Computed values

1. Fe3Cr2Ti(PO4)6 (P1): r2SCAN+U hole effective mass at 5° from the c axis 6.3 m₀
2. Zr2TaCu6 (No. 191): DFT (r2SCAN) Fermi-level density of states 0.43 per eV per atom
3. HfZr2Ir2PdAl3 (No. 38): DFT (r2SCAN) free-carrier plasma energy without interband screening 3.73 eV, lowest bare plasma energy over all polarisations 1.84 eV, lowest plasmon energy 17.08 eV, absorptance averaged over the solar spectrum in the opaque limit 44 %, daylight transmission at 10 nm thickness 17 %, spectral width of the hyperbolic regime 0.08 eV
4. LaNi4Au (No. 187): DFT (r2SCAN) C11 193 GPa, C12 111 GPa, C13 99.9 GPa, C33 256 GPa, C44 56.3 GPa